First-principles data

Within rev-vdW-DF2//r2SCAN+rVV10, the reaction Mo(NMe2)4 → C8H23MoN4* + H* (by C-H scission; Mo(NMe2)4 = tetrakis(dimethylamido)molybdenum) at a full inhibitor layer of acetylacetone (enol) (bound by Hacac → C5H7O2* + ½ H2; 2.7 per nm²) on W(110) (clean surface) (slab cell with a surface area of 1.48 nm²) (remark: not checked against measurements; a product has no bond to the surface, and might desorb) is found to have a reaction energy to the adsorbed products, relative to the separated reactants of 0.01 eV.